ZrMo2O8 (Pmn21) by r²SCAN -> incompressibility 58 GPa [experiment: ZrMo2O8 (ε): bulk modulus = 74 GPa]
BrClTe (P2$_{1}$/c) by r²SCAN+rVV10 -> incompressibility 12 GPa
BeHgSe$_{2}$ (I$\bar{4}$2d) by r²SCAN+rVV10 -> incompressibility 66 GPa
platinum(IV) selenide (R$\bar{3}$m) by r²SCAN -> incompressibility 30 GPa